Simulation summary

With r2SCAN+rVV10//rev-vdW-DF2, we obtain for the reaction Ir(MeCp)(cod)* + O* → Ir(cyclo[CCH2CH2CHCHCH2CH2CH])(MeCp)* + OH* on Ir(111) precovered with 7.4 O per nm² (1.61 nm² cell, cod: 1,5-cyclooctadiene) (remark: the same calculation in rev-vdW-DF2 missed its lab check on clean surfaces' barriers; it binds differently on the clean surface; the clean surface's cell may differ in width) a change in apparent activation energy relative to the clean surface, both measured from the gas phase of 1.06 eV.

With r²SCAN, we obtain for an O atom (bonded to 2 In and 2 Zn; 2.47 Å from the defect) at interstitial H (charge -1; as H on metal; nearest metals Ga at 1.6 Å, Zn at 1.9 Å, Zn at 3.1 Å, In at 3.2 Å and In at 3.3 Å) in amorphous indium gallium zinc oxide with an atomic ratio of In:Ga:Zn = 2:1:3 (remark: such values missed their lab check; a learned potential made the glass; usually not the lowest form at this charge; includes a lasting rearrangement of the glass) a ¹⁷O quadrupolar coupling constant C_Q of 2.28 MHz and an asymmetry parameter of the nuclear quadrupole interaction of 0.30.

Calculations on gaseous Co(CF3)(CO)4⁻ (doublet, anion of: tetracarbonyl(trifluoromethyl)cobalt) with ωB97X-D3(BJ) yield a Hirshfeld partial charge on cobalt of -0.12 e, a Hirshfeld (stockholder) charge of the trifluoromethyl moiety of -0.39 e, a min. signed Hirshfeld charge on one CO ligand of -0.19 e, a max. signed Hirshfeld charge on one CO ligand of -0.08 e, a net Hirshfeld spin population at the Co site of 0.60 and a Hirshfeld spin population on the CF3 ligand of 0.04.

Calculations on Pca2₁ HfO2 with Y on 6.25% and Nb on 6.25% of the cation sites ((001) film at -2% biaxial strain, one quasi-random Hf28Y2Nb2O64 cell, lowest unconstrained path found for polarization reversal in 32 formula units) with HSE06 on r2SCAN+rVV10 geometries (remark: not checked against measurements; the path passes a structure below both polar states) yield a ΔE_sw (switching barrier) of 33.6 meV per formula unit.

Calculations on an In atom (bonded to 6 O; 4.00 Å from the defect) at an O vacancy holding two H (charge 0; as two H on metals; the missing O was bonded to 4 In; nearest metals In at 2.2 Å, In at 2.2 Å, In at 2.3 Å, In at 2.4 Å and Ga at 3.7 Å) in non-crystalline In-Ga oxide of metal composition In:Ga = 2:1 with r²SCAN (remark: such values missed their lab check, which had only other elements; a learned potential made the glass) yield a quadrupole coupling constant C_Q of ¹¹⁵In of -205 MHz and an asymmetry parameter of the nuclear quadrupole interaction of 0.63.

With transition-state theory on r2SCAN+rVV10, we obtain for the reaction O-H* + AlCl3 → O-AlCl2* + HCl (first ligand exchange) on hydroxylated β-Ga2O3(010) with 5.8 terminal and 5.8 bridging OH/nm² (1.37 nm² cell) (remark: this method missed its lab check on barriers; a lower path may exist; the products lie above the transition state; the saddle may be that of another motion) a log10(k/s⁻¹) from an intermediate at 100 °C of -0.8, a log10(k/s⁻¹) from an intermediate at 200 °C of 2.3, a log10(k/s⁻¹) from an intermediate at 300 °C of 4.4 and a log10(k/s⁻¹) from an intermediate at 400 °C of 5.8.

With HSE, we obtain for O on the P site neighboring Zn on the Ga site in GaP (charge -1, spin 1/2, about Cs symmetry, nucleus: Zn with 1 O at 2.12 Å and 3 P at 2.38 to 2.40 Å, part of the defect, 3.61 Å from the atom with the most spin) (remark: this charge is never the stable one; rough, as it's sensitive to the k-mesh; the isotropic part lacks core polarization) an isotropic hyperfine coupling constant of ⁶⁷Zn of 2.08 MHz and a Zn-67 anisotropic HFCC A_dip (A∥ = A_iso + 2A_dip) of 0.79 MHz.

Calculations on interstitial Mn in zincblende BN with r²SCAN yield a Bader charge on Mn for defect charge state q = +2 of 0.85 e, a Bader charge on Mn for defect charge state q = +1 of 0.56 e, a Bader charge on Mn for defect charge state q = 0 of 0.53 e and a Bader charge on Mn for defect charge state q = -1 of 0.66 e.

With r²SCAN, we obtain for an O atom (bonded to 1 In and 3 Zn; 3.65 Å from the defect) at two interstitial H from a split H2 (charge 0; as one H on metal and a hydroxyl; the metals nearest to either H are Zn at 1.8 Å, In at 2.0 Å, Zn at 2.5 Å, In at 2.6 Å and In at 2.6 Å) in non-crystalline In-Zn oxide of metal composition In:Zn = 2:1 (remark: not checked against measurements; a learned potential made the glass; with the core hole its sign may differ) an initial-state ΔBE(O 1s) vs. the O mean in the defect-free film of 0.29 eV and an O 1s binding energy shift in the initial-state approximation, relative to the same atom without the defect of 0.13 eV.

With r²SCAN, we obtain for Si on the Al site neighboring interstitial H in rhombohedral AlLaO3 (charge 0, C1 symmetry, local vibrational mode: the highest of 3) (remark: may depend on the cell's size and k-points) a H→D isotope shift of the defect's harmonic vibrational frequency of -451.3 cm-1 and a harmonic frequency ratio r = ω(H)/ω(D) for deuterium substitution of the defect's hydrogen of 1.404.

With LAK on r2SCAN geometries, we obtain for an O atom (bonded to 3 In and 1 Zn; 2.94 Å from the defect) at interstitial H (charge -1; as H on metal; nearest metals In at 1.8 Å, In at 2.1 Å, Ga at 2.7 Å, Ga at 2.8 Å and In at 3.2 Å) in amorphous In-Ga-Zn oxide (In:Ga:Zn = 2:3:1) (remark: such values missed their lab check; a learned potential made the glass; the structure isn't a minimum in HSE06; usually not the lowest form at this charge; includes a lasting rearrangement of the glass) a ¹⁷O quadrupolar coupling constant C_Q of -2.66 MHz.

With r2SCAN+rVV10//rev-vdW-DF2, we obtain for the transfer of one chlorine atom from Al(CH3)2Cl* to the surface, leaving Al(CH3)2*, on Al/Sc-terminated Al3Sc(111) at an initial coverage of 16.4 Al* per nm² (1.16 nm² cell) (remark: the same calculation in rev-vdW-DF2 missed its lab check on clean surfaces' barriers; the surface itself rearranges) a transition-state energy relative to the gas-phase reactant of -0.94 eV.

With HSE06 on r2SCAN geometries, we obtain for α-Ga2O3 (R-3c) with Ce on 3.12% of the Ga sites (1.3×10²¹ cm⁻³) (periodic array of neutral dopants, at the undoped r2SCAN lattice, no spin-orbit coupling) (remark: not checked against measurements; the valence band edge is ill-defined) a doping-induced shift of the lowest level of the split valence band edge (majority spin) of -0.054 eV, a spectral weight of the lowest level of the split valence band edge (majority spin) of 26 %, a shift of the second-lowest majority-spin VBM-derived level upon doping of -0.011 eV, a majority-spin spectral weight of the second-lowest VBM sublevel of 39 %, a majority-spin doping shift of the third-lowest VBM split level of 0.035 eV and a spectral weight of the third-lowest level into which the valence band edge splits, majority spin of 20 %.

With TASK, we obtain for In on the As site near the interface of HfO2 on In-terminated InAs(001) (8.2 Å into the InAs from interface 1, the upper cation-terminated (001) face of InAs against HfO2, at a site bonded to 4 In) (remark: one site in one model; one charge is only metastable; includes a wider rearrangement of the stack; its depth differs with its charge; the same calculation in HSE06 missed its lab check) an ε(+4/+3) − E_VBM, InAs of -0.21 eV.

With RPBE//rev-vdW-DF2, we obtain for Mo(NH2)(PF3)* dissociation to Mo(NH2)* + PF3* on β-Mo2N(001) (Mo/N termination) (remark: further bonds break past the saddle) an energy barrier for the surface reaction from the adsorbed initial state of 0.57 eV.

With r²SCAN, we obtain for an O atom (bonded to 1 Ga and 3 Zn; 2.73 Å from the defect) at an O vacancy (charge 0; the missing O was bonded to 5 Zn; nearest metals Zn at 1.9 Å, Zn at 2.0 Å, Zn at 2.1 Å, Zn at 2.4 Å and Zn at 2.6 Å) in non-crystalline Ga-Zn oxide of metal composition Ga:Zn = 1:5 (remark: not checked against measurements; a learned potential made the glass; with the core hole its sign may differ) an initial-state ΔBE(O 1s) vs. the O mean in the defect-free film of 0.31 eV and an O 1s binding energy shift in the initial-state approximation, relative to the same atom without the defect of 0.14 eV.

Calculations on the reaction Y(SCH3)* + CH3SH(g) → Y(SCH3)2* + H* (on O) at a top Y atom (originally bonded to 5 O) on clean Y2O3(111), bixbyite (D5_3) structure (1.94 nm² cell) with r2SCAN+rVV10 (remark: not checked against measurements; a state may be metastable) yield a reaction energy of the ligand's uptake of -1.23 eV.

Calculations on C on the Al site neighboring a vacancy on the Al sublattice in corundum (Al2O3) (charge +2, C1 but nearly C3 symmetry, local vibrational mode: the highest of 3) with PBEsol at r2SCAN's lattice (remark: its lab check passed, but had no case like this; the ground state's spin is unsure) yield an ω_harm of 1468 cm-1.

With HSE06 on r2SCAN geometries, we obtain for Be on Ga's site at the Ga core of the 90° Shockley partial in GaSb [F-43m] (Burgers vector 1/6⟨112⟩, line along ⟨110⟩, glide plane (111), core structure: glide set, with the double-period reconstruction, one defect per 17.3 Å of line) (remark: not checked against measurements; includes the potential of a charged line, which depends on the cell; an electronic state is unsure) a +1/-1 charge-state transition energy at the dislocation core, referenced to the bulk valence band edge of 0.34 eV.

Calculations on a Si atom (bonded to 3 H and Cl, and to N of the surface) of intact adsorbed SiH3Cl on bare TiN(100) (coverage 0.86 per nm²) with r2SCAN ΔSCF on r2SCAN+rVV10 geometries (remark: its lab check passed, but had no case like this; at best metastable, as a reacted form is lower) yield a Si 2p3/2 BE (vs. E_F, one-point calibration to experiment) of 102.06 eV.

Calculations on the aqueous scission of the indium–nitrogen bond in In(OH)F(H2O)-NHIn(OH)2(H2O) (a molecular model for InN) by HF in the presence of H3O⁺ (3 further explicit waters, etchant at 1 mol/L, its parts already together, a path on which the metal first binds the new group) with ωB97M-V/SMD//B3LYP-D4 (remark: this method missed its lab check; the metal has fewer neighbors than in many solids, so may react far more easily than its film; the metal may hold too few waters; ωB97M-V's barriers on metals are below measured ones; forms with a further bridge, which can be much lower, were left out) yield a Gibbs free energy barrier at 25 °C (largest rise from the reactants or any preceding minimum) of 73.8 kJ mol⁻¹ and a log10 k (Eyring, per bond, k in s⁻¹, 25 °C, 1 M preassociated etchant) of -0.1.

Calculations on an O vacancy with one H 3.9 Å away (charge 0; as H on metal; the missing O was bonded to 1 In and 2 Ga; the metals nearest to the vacant site are Ga at 1.8 Å, In at 1.8 Å, Ga at 2.3 Å, In at 3.3 Å and Ga at 3.5 Å) in non-crystalline In-Ga oxide of metal composition In:Ga = 1:5 with r²SCAN (remark: not checked against measurements; a learned potential made the glass; this form is never the stable one in HSE06) yield an rms width of the whole ESR spectrum from In, Ga and H hyperfine coupling of 283.4 mT, a standard deviation of the full EPR spectrum due to In, Ga and H hyperfine splittings excluding the largest-contributing nucleus of 18.4 mT and a spin participation ratio (as a fraction of a cell of about 180 atoms) of 0.046.

Calculations on gas-phase CH3OH activation by RuH2(PF3)3 through oxidative addition to yield RuH3(CH3O)(PF3)3 with PBE0-D3(BJ)//ωB97X-D3(BJ) (remark: the same calculation in ωB97M-V missed its lab check on transition metals' reaction enthalpies; a species has a lower, rearranged form; a species is a high-lying quintet, not what would really form) yield a reaction enthalpy ΔH_r (298 K) of 524.6 kJ mol⁻¹.

With HSE06 ΔSCF on r2SCAN geometries, we obtain for a Zn atom (neighbours O at 1.88, 2.03, 2.03 and 2.15 Å; nearest metal Ga at 2.82 Å; 2.36 Å from the defect) at an O vacancy (charge +2; the missing O was bonded to 1 Ga and 2 Zn; nearest metals Ga at 2.2 Å, Zn at 2.4 Å, Zn at 2.6 Å, Ga at 3.2 Å and Ga at 3.5 Å) in amorphous indium gallium zinc oxide with an atomic ratio of In:Ga:Zn = 1:4:1 (remark: not checked against measurements; a learned potential made the glass; includes a lasting rearrangement of the glass; without the cell's charged background, about 0.2 eV higher per unit of positive charge) a Zn 2p binding energy relative to the average for zinc in the defect-free film of 1.12 eV.